Computed values

Compound	Space group	Case	Theory	Remark	Result
HfZrO4	Cmmm, No. 65	As_{O}, Wyckoff site 4g with 1 Hf and 2 Zr neighbors at an average distance of 2.10 Å	r2SCAN with HSE06 band edges	such peaks were too low in GaN; this method missed its lab check on levels	emission peak energy for radiative hole capture in charge state -1 1.88 eV
YAG (Y3Al5O12)	-	B_{i}	r2SCAN with HSE06 band edges	a lower state may be missing; such peaks were too low in GaN	emission peak energy for radiative hole capture in charge state +1 1.56 eV
4H-SiC	P6_3mc, No. 186	Ca_{Si}, 2a site, CN = 4 (C), d_avg = 1.88 Å	r2SCAN with HSE06 band edges	such peaks were too low in GaN	emission peak energy for radiative hole capture in charge state -2 1.45 eV
2H-MoS2	P63/mmc	Sc on Mo's site	r2SCAN+rVV10 with HSE06 band edges	such peaks were too low in GaN; this method missed its lab check on levels	free-to-bound emission peak (radiative electron capture, initial q = 0) 1.28 eV
zinc-blende AlSb	-	H_{i}	r2SCAN+rVV10 with HSE06 band edges	such peaks were too low in GaN	emission peak energy for radiative hole capture in charge state 0 0.82 eV
ferroelectric orthorhombic HfO2	-	W_{Hf}	r2SCAN with HSE06 band edges	such peaks were too low in GaN	free-to-bound emission peak (radiative electron capture, initial q = +2) 2.30 eV
monoclinic ZrO2	P21/c	interstitial Si	r2SCAN with HSE06 band edges	a lower state may be missing; such peaks were too low in GaN	emission peak energy for radiative hole capture in charge state 0 2.96 eV
ZnTe	F-43m, No. 216	Ni_{Zn}	r2SCAN+rVV10 with HSE06 band edges	such peaks were too low in GaN; this method missed its lab check on levels	free-to-bound emission peak (radiative electron capture, initial q = 0) 1.01 eV